First-principles data

harmonic transition-state theory on rev-vdW-DF2 predicts that dissociation of adsorbed cyclo[CH$_{2}$CH$_{2}$CH$_{2}$CH$_{2}$CH$_{2}$] into cyclo[CH$_{2}$CH$_{2}$CH$_{2}$CH$_{2}$CH]* and H* on Rh(100) (remark: this method missed its lab check on barriers) has a log10 of the rate constant of the forward reaction in s⁻¹ at 200 °C of 8.9, a log10 of the rate constant of the forward reaction in s⁻¹ at 300 °C of 9.5, a log10 of the rate constant of the forward reaction in s⁻¹ at 400 °C of 10.0, a log10(k$_{rev}$/s⁻¹) at 300 °C, per site at unit coverages of 7.5 and a log10 of the reaction probability per incident gas molecule at 300 °C of -0.8.
harmonic transition-state theory on rev-vdW-DF2 predicts that the elementary step CH$_{3}$CH$_{2}$I* → CH$_{2}$CH$_{2}$I* + H* on Cl-covered Ir(111) with 7.8 preadsorbed Cl atoms per nm² (supercell area of 1.03 nm²) (remark: this method missed its lab check on clean surfaces' barriers; the barrier may be too high, as the path starts above the reactants' lowest state; the layer rearranges into a higher form than its reference, and a lower one may exist; the search may have missed a lower arrangement of the layer) has a log10 of the rate constant of the forward reaction in s⁻¹ at 200 °C of 0.0, a log10 of the rate constant of the forward reaction in s⁻¹ at 300 °C of 2.1, a log10 of the rate constant of the forward reaction in s⁻¹ at 400 °C of 3.7, a log10(k$_{rev}$/s⁻¹) at 300 °C, per site at unit coverages of 11.0 and a log10 of the reactive uptake coefficient at 300 °C, excluding site blocking by the layer of -11.1.
harmonic transition-state theory on r²SCAN+rVV10//rev-vdW-DF2 gives the reaction Ru(dmbd)(CO)3* → Ru(CH3C(CH2)C(CH2)CH2)(CO)3* + H* on Ru(10-15) precovered with 1.2 dmbd per nm² (1.69 nm² cell, dmbd: 2,3-dimethylbutadiene) (remark: the same calculation in rev-vdW-DF2 missed its lab check on clean surfaces' barriers; an adsorbed state may be short-lived; may be too fast, as any rise to the separated fragments isn't counted) a log10 of the rate constant of the forward reaction in s⁻¹ at 200 °C of 5.4, a log10 of the rate constant of the forward reaction in s⁻¹ at 300 °C of 6.3 and a log10 of the rate constant of the forward reaction in s⁻¹ at 400 °C of 7.0.
harmonic transition-state theory on RPBE//rev-vdW-DF2 gives the elementary step Mo((CH$_{3}$)$_{3}$CN)2Cl$_{2}$* → Mo((CH$_{3}$)$_{3}$CN)Cl$_{2}$* + (CH$_{3}$)$_{3}$CN* on an Si-precovered (11.4 nm⁻²) Mo(110) slab (supercell area of 1.75 nm²) (remark: the surface itself rearranges; an adsorbed state may be short-lived; the barrier may be too high, as the path starts above the reactants' lowest state; may be too fast, as any rise to the separated fragments isn't counted; the reactant is unbound in this method, so this means little) a log10 of the rate constant of the forward reaction in s⁻¹ at 200 °C of 2.7, a log10 of the rate constant of the forward reaction in s⁻¹ at 300 °C of 4.5 and a log10 of the rate constant of the forward reaction in s⁻¹ at 400 °C of 5.7.